Simulation summary

DFT (r2SCAN) predicts that an O atom (bonded to 2 In and 2 Zn; 2.92 Å from the defect) at interstitial H (charge -1; as a hydroxyl; nearest metals Zn at 2.3 Å, Ga at 2.3 Å, In at 2.5 Å, Ga at 2.8 Å and In at 2.8 Å) in amorphous phase of InGaZnO4 (3 K/ps quench) (remark: not checked against measurements; a learned potential made the glass; it may ionize in a larger cell; metals trap two of the electrons, and in HSE06 such forms are almost never as stable as charge +1; without the cell's charged background, about 0.2 eV higher per unit of positive charge; with the core hole its sign may differ) has an initial-state O 1s binding-energy shift (relative to its element's mean in the defect-free film) of -0.10 eV and an initial-state O 1s binding-energy shift (relative to the same atom without the defect) of 0.10 eV.